Calculated properties

Formula & Case & Theory & Remark & Result \\
\hline
clean Si-Co-Si trilayer-terminated CoSi2(111) with adsorbed HfCl4 & non-dissociative adsorption, θ = 0.91 nm⁻² & vdW-DF2 & not checked against measurements; at best metastable, as a reacted form is lower in r2SCAN+rVV10 & adsorption energy (negative if bound) -0.23 eV \\
SiHCl3 adsorbed on Si(100)-(2×1), with one H on each dimer atom & coverage 0.85 per nm², intact & r²SCAN+rVV10 & not checked against measurements & adsorption energy (negative if bound) -0.30 eV \\
SiH4/a-SiO2 with 4.1 surface Si-CH3 groups per nm² & non-dissociative adsorption, θ = 0.69 nm⁻² & RPA@PBEsol//r²SCAN+rVV10 & not checked against measurements; one small patch, and a learned potential made the glass & adsorption energy (negative if bound) -0.20 eV \\
octafluorocyclobutane adsorbed on β-Si3N4(0001) with 6.0 F and 6.0 NH per nm² & coverage 0.67 per nm², intact & HSE06-D3//r²SCAN+rVV10 & not checked against measurements & adsorption energy (negative if bound) -0.34 eV \\
adsorbed F atom on N-precovered Mo(110), N precoverage 8.0 × 10¹⁴ cm⁻² & supercell area of 1.12 nm² & r²SCAN+rVV10//rev-vdW-DF2 & the same calculation in rev-vdW-DF2 missed its lab check on clean surfaces & adsorption energy (negative if bound) -4.60 eV; change in adsorption energy from the clean surface (positive if weaker) 0.54 eV \\
NiCp2 adsorbed on hydroxylated monoclinic HfO2(-111), with 2.3 terminal OH and 2.3 bridging OH per nm² & non-dissociative adsorption, θ = 0.76 nm⁻² & rev-vdW-DF2//r²SCAN+rVV10 & not checked against measurements & adsorption energy (negative if bound) -0.71 eV \\
CoCp(CO)2 adsorbed on hydroxylated bixbyite Y2O3(111), with 3.1 bridging OH per nm² & non-dissociative adsorption, θ = 0.52 nm⁻² & HSE06-D3//r²SCAN+rVV10 & not checked against measurements; a bond of the surface opens & adsorption energy (negative if bound) -1.88 eV \\
AlEt3 adsorbed on bare rutile SnO2(110) & non-dissociative adsorption, θ = 0.78 nm⁻² & RPBE-D3//r²SCAN+rVV10 & not checked against measurements; its spin isn't that in which it was relaxed; the gap nearly closes, so it's sensitive to the cell and method; depends on the slab's thickness; counts from the monomer, though the vapour can be largely dimers; at best metastable, as a reacted form is lower in r2SCAN+rVV10 & adsorption energy (negative if bound) -2.07 eV \\
MeOH adsorbed on bare anatase TiO2(101) & non-dissociative adsorption, θ = 0.86 nm⁻² & HSE06-D3//r²SCAN+rVV10 & - & adsorption energy (negative if bound) -1.10 eV \\
Rh(211) with adsorbed Al(CH3)3 & - & RPBE//rev-vdW-DF2 & the same calculation in rev-vdW-DF2 missed its lab check; some starts fell apart, so it may be short-lived & adsorption energy (negative if bound) -0.77 eV; formation energy (against Al(s), CH4(g) and H2(g)) 1.34 eV \\
SiMe3(OMe) adsorbed on bare Cu2O(111) & non-dissociative adsorption, θ = 0.81 nm⁻² & RPBE-D3//r²SCAN+rVV10 & not checked against measurements & adsorption energy (negative if bound) -1.27 eV \\
MeSO3H adsorbed on bare Co(0001) & non-dissociative adsorption, θ = 1.19 nm⁻² & vdW-DF2 & the same calculation in r2SCAN+rVV10 missed its lab check; at best metastable, as a reacted form is lower in r2SCAN+rVV10 & adsorption energy (negative if bound) -0.49 eV \\
Zr(OiPr)4 adsorbed on hydroxylated α-Al2O3(0001), with 15.3 bridging OH per nm² & non-dissociative adsorption, θ = 0.73 nm⁻² & HSE06-D3//r²SCAN+rVV10 & not checked against measurements; counts from the monomer, though the vapour can be largely dimers & adsorption energy (negative if bound) -2.20 eV \\
HF/GaSb(110), clean surface & non-dissociative adsorption, θ = 0.63 nm⁻² & ωB97M-V//r²SCAN+rVV10 & the same calculation in r2SCAN+rVV10 missed its lab check & adsorption energy (negative if bound) -0.43 eV \\
N2H4 on Ru(0001) at an initial Cp coverage of 1.3 nm⁻² & supercell area of 1.59 nm² & RPBE//rev-vdW-DF2 & the same calculation in rev-vdW-DF2 missed its lab check on clean surfaces & adsorption energy (negative if bound) -0.53 eV \\
MeSH adsorbed on Si0.5Ge0.5(100)-(2×1), with one H on each dimer atom & coverage 0.82 per nm², intact & rev-vdW-DF2//r²SCAN+rVV10 & not checked against measurements; one random arrangement of the alloy & adsorption energy (negative if bound) -0.21 eV \\
C2H2 on the bare iridium (111) surface & non-dissociative adsorption, θ = 0.98 nm⁻² & r²SCAN+rVV10 & this method missed its lab check & adsorption energy (negative if bound) -3.21 eV \\
NHCHCHNH on Al/Ni-terminated NiAl(110) & - & optB88-vdW//rev-vdW-DF2 & the same calculation in rev-vdW-DF2 missed its lab check & adsorption energy (negative if bound) -2.23 eV; formation energy (against NH3(g), CH4(g) and H2(g)) 2.45 eV \\
SiH2Cl2 on clean β-Ga2O3(010) & non-dissociative adsorption, θ = 0.73 nm⁻² & ωB97M-V//r²SCAN+rVV10 & not checked against measurements; the surface is metastable, as it has a lower form; at best metastable, as a reacted form is lower in r2SCAN+rVV10 & adsorption energy (negative if bound) -2.17 eV \\
atomic F adsorbed on diamond(111), with one H on each top C atom & coverage 1.14 per nm² & r²SCAN+rVV10 & not checked against measurements; the gap nearly closes, so it's sensitive to the cell and method; at best metastable, as a reacted form is lower in r2SCAN+rVV10 & adsorption energy (negative if bound) -1.55 eV; adsorption energy (against half a free F2 molecule) -0.68 eV \\
SiH2I2 on the Ge(100)-(2×1):Cl surface, one Cl on every dimer atom & non-dissociative adsorption, θ = 0.78 nm⁻² & r²SCAN+rVV10 & not checked against measurements; at best metastable, as a reacted form is lower in r2SCAN+rVV10 & adsorption energy (negative if bound) -0.32 eV \\
SiCl2/ScSi(010) (Sc/Si-terminated, axis convention c < a < b) & - & RPBE//rev-vdW-DF2 & the same calculation in rev-vdW-DF2 missed its lab check & adsorption energy (negative if bound) -2.38 eV; formation energy (against HCl(g), SiH4(g) and H2(g)) -2.46 eV \\
acetic acid adsorbed on bare C54-TiSi2(001) & non-dissociative adsorption, θ = 0.64 nm⁻² & r²SCAN+rVV10 & not checked against measurements; the thin slab distorts; the surface is metastable, as it has a lower form & adsorption energy (negative if bound) -2.24 eV \\
3-hexyne adsorbed on W(110), with half a layer of O in threefold hollows (2×1) & coverage 0.88 per nm², intact & r²SCAN+rVV10 & not checked against measurements; a bond of the surface opens & adsorption energy (negative if bound) -3.89 eV \\
O2 adsorbed on GaN(0001) with NH2 on 3/4 of the top Ga atoms and NH3 on the remaining 1/4 & non-dissociative adsorption, θ = 0.95 nm⁻² & ωB97M-V//r²SCAN+rVV10 & not checked against measurements; the slab has an unscreened polarization field & adsorption energy (negative if bound) -0.11 eV \\
MoO2Cl2 adsorbed on amorphous InGaZnO4 with 6.9 OH per nm² & coverage 0.86 per nm², intact & rev-vdW-DF2//r²SCAN+rVV10 & not checked against measurements; partly dissociated, with a bond stretched by over 18%; one small patch, and a learned potential made the glass; the surface is metastable, as it has a lower form; at best metastable, as a reacted form is lower in r2SCAN+rVV10; a bond of the surface opens & adsorption energy (negative if bound) -1.36 eV \\
Cu(111) with adsorbed SiCl3CH3 & - & optB88-vdW//rev-vdW-DF2 & the same calculation in rev-vdW-DF2 missed its lab check & adsorption energy (negative if bound) -0.53 eV; formation energy (against CH4(g), SiH4(g), HCl(g) and H2(g)) -2.99 eV \\
BCl3 adsorbed on fluorinated monoclinic ZrO2(-111), with 18.0 F per nm² & coverage 0.75 per nm², intact & r²SCAN+rVV10 & not checked against measurements; the surface is metastable, as it has a lower form; a bond of the surface opens & adsorption energy (negative if bound) -0.44 eV \\
AlH(N(CH3)2)2 adsorbed on Al-terminated θ-CuAl2(001) & - & RPBE//rev-vdW-DF2 & the same calculation in rev-vdW-DF2 missed its lab check & adsorption energy (negative if bound) -1.27 eV; formation energy (against Al(s), CH4(g), NH3(g) and H2(g)) 3.29 eV \\
HCl on clean tetragonal SrTiO3(001) with an outermost TiO2 layer & non-dissociative adsorption, θ = 0.83 nm⁻² & rev-vdW-DF2//r²SCAN+rVV10 & not checked against measurements; the real surface's reconstruction is left out; at best metastable, as a reacted form is lower in r2SCAN+rVV10 & adsorption energy (negative if bound) -0.16 eV \\
amorphous Si2N2O surface (NH2: 1.7 nm⁻², OH: 3.4 nm⁻², NH: 3.4 nm⁻²) with adsorbed HfI4 & non-dissociative adsorption, θ = 0.85 nm⁻² & HSE06-D3//r²SCAN+rVV10 & not checked against measurements; one small patch, and a learned potential made the glass; the surface is metastable, as it has a lower form; a bond of the surface opens & adsorption energy (negative if bound) -1.93 eV \\